Calculated properties

formula	space group	method	remark	bulk/shear modulus ratio	P-wave velocity V_P [km s⁻¹]	speed of sound (transverse waves) [km s⁻¹]	average sound velocity [km s⁻¹]	Debye temp. [K]	glass limit of κ_lat [W/mK]
DyBi2O4Cl	P4/mmm	r2SCAN	-	1.89	3.97	2.21	2.46	287	0.71
Hf2NbSi2	P4/mbm	r2SCAN	metallic, and in good metals electrons carry most of the heat	1.43	5.77	3.47	3.84	443	1.1
Zr2TaMn	P4mm	r2SCAN	metallic, and in good metals electrons carry most of the heat	2.44	4.67	2.40	2.69	304	0.76
Y₃Ag₅Al₆	Immm, No. 71	r2SCAN	metallic, and in good metals electrons carry most of the heat	1.94	5.08	2.81	3.13	346	0.82
Yb₄As₂O	I4/mmm, No. 139	r2SCAN	-	1.50	3.76	2.23	2.47	263	0.58
Ca₂MgAu₄Zn₃	P4̄m2, No. 115	r2SCAN	metallic, and in good metals electrons carry most of the heat	5.74	3.17	1.19	1.35	147	0.41
C2H12N6O6S2Zn	Fdd2	r2SCAN+rVV10	-	3.04	4.87	2.33	2.62	357	1.1
TaNbMoFe	F4̄3m, No. 216	r2SCAN	metallic, and in good metals electrons carry most of the heat	2.16	5.37	2.87	3.21	383	0.99
La2Y3Ru2	C2/m	r2SCAN	metallic, and in good metals electrons carry most of the heat	1.99	3.51	1.93	2.15	210	0.44
Ag₂GeSeS₂	Cmc2₁, No. 36	r2SCAN	-	3.95	3.79	1.65	1.86	194	0.48
Ca₂IrZn	Amm2, No. 38	r2SCAN	metallic, and in good metals electrons carry most of the heat	1.93	3.80	2.11	2.35	243	0.54
TiF₄	P1̄, No. 2	r2SCAN+rVV10	-	1.66	3.31	1.91	2.12	270	0.72
ScHf₃Ni₄	Pm, No. 6	r2SCAN	metallic, and in good metals electrons carry most of the heat	3.57	4.36	1.97	2.22	262	0.72
C19H20O4	P1	r2SCAN+rVV10	-	3.10	3.70	1.76	1.98	288	0.96
C₂₂H₂₈N₂O₂S₂	C2, No. 5	r2SCAN+rVV10	-	2.22	3.67	1.95	2.18	311	0.97
IrCuZn6	Pmm2	r2SCAN	metallic, and in good metals electrons carry most of the heat	2.55	4.52	2.29	2.57	322	0.90
orthorhombic NaTaO₃	Pnma, No. 62	r2SCAN	-	1.30	6.17	3.80	4.19	550	1.5
Zr₃Fe₈Al	R3m, No. 160	r2SCAN	metallic, and in good metals electrons carry most of the heat	1.78	5.84	3.31	3.68	451	1.2
ZnScInTe₃	Cmcm, No. 63	r2SCAN+rVV10	-	2.07	2.91	1.58	1.76	171	0.36
V₄Mo₂Al₃	C2/m, No. 12	r2SCAN	metallic, and in good metals electrons carry most of the heat	2.00	6.35	3.48	3.88	473	1.2
CrAsS₃	Pnma, No. 62	r2SCAN+rVV10	-	1.53	4.27	2.52	2.80	310	0.72
Ca2YIn9	P4/mmm	r2SCAN	metallic, and in good metals electrons carry most of the heat	1.80	3.54	2.00	2.22	226	0.49
YMgCo2Ni2	Imm2	r2SCAN	metallic, and in good metals electrons carry most of the heat	2.49	5.26	2.69	3.02	370	1.0
cubic TiP₂O₇	Pa3̄, No. 205	r2SCAN	-	2.33	8.82	4.61	5.16	645	1.8